Computed values

1. As1 B3 N2 in I-4m2, No. 119, uniaxially strained by -1.2% along [001]: DFT-LDA theoretical band gap 0.86 eV